substitutionally In-doped MgZnO2 (Pmc21, 12.5% of Mg sites, 2.6×10²¹ cm⁻³), ordered alloy, periodic dopants in charge state q = 0, undoped lattice parameters from r2SCAN, w/o SOC; r2SCAN (remark: the same calculation in HSE06 missed its lab check); optical effective mass along a (undoped host with as many electrons in rigid bands): 0.591 m_e; optical effective mass along b (undoped host with as many electrons in rigid bands): 0.612 m_e; optical effective mass along c (undoped host with as many electrons in rigid bands): 0.599 m_e